When the (100) surface of BiO₅RbSr₂ (space group Immm) (6.3 Å thick) is calculated with PBEsol, the surface energy σ is 0.69 J m⁻².

We ran PBEsol on Ca₂Ga₃Ru (space group P6₃/mmc) and found that its compression modulus is 76 GPa.

We ran AM05 on Ba substituting for Cs in CsAuNH3 (space group C2/c) (1 in 8) (remark: doubtful) and found that its cell spin magnetic moment is 0.176 μ_B and its maximum local spin moment is 0.040 μ_B.

When the (110) surface of Cu₂GaY₂ (space group Cmmm) (3.9 Å thick) is calculated with PBEsol, the surface energy σ is 1.48 J m⁻².

We ran PBEsol on Ti2Au2C (space group R-3m) and found that its C33 is 287.6 GPa, its C44 is 66.76 GPa, its Poisson's ratio νH in the Hill approximation is 0.325, its polycrystalline longitudinal sound velocity is 4.699 km/s, its isotropic aggregate VS is 2.393 km/s and its θD from the mean sound velocity is 329.1 K.

We ran HISS on the (110) surface of CrZn₃Zr₄ (space group P4/mmm) (6.9 Å thick) and found that its computed electronic band gap is 0.00 eV.

We ran PBEsol on Ge_Pd⁰ (4-fold site) in CaGePd₂Si (space group P4/nmm) (vs. pure elements, 40 atoms/cell) and found that its E_f is 0.92 eV.

When vanadium substituting for titanium (site 3 of 3) in O₇PbTi₃ (space group P2₁/m) (substituted fraction x = 1/12) is calculated with HSE06, the computed max. energy gap near EF is 3.306 eV, the computed HOMO-LUMO gap is 3.306 eV and the cell spin magnetic moment is 1 μ_B.

When Sb_In (next to 2 P and 2 Te) in AgIn₃P₂Te₂ (space group P-4m2) (substituted fraction x = 1/12) is calculated with HSE06 (remark: doubtful: it includes the strain energy of another functional's geometry), the substitutional energy is 2.11 eV.

We ran r2SCAN on the (110) surface of SnVW (space group I4/mmm) (8.9 Å thick) and found that its computed electronic band gap is 0.00 eV.

When the (100) surface of Nb6NiCu (space group I4/mmm) (6.9 Å film) is calculated with r2SCAN, the average nearest-neighbor distance ⟨dNN⟩ is 2.682 Å, the film thickness measured between the outermost atomic centers is 4.665 Å and the minimum distance between any two atoms is 2.522 Å.

When Si_Cu in L12 AuCu₃ (space group Pm-3m) (substituted fraction x = 1/24) is calculated with r2SCAN, the DOS near EF (about ±0.4 eV) is 0.284 states/eV per atom.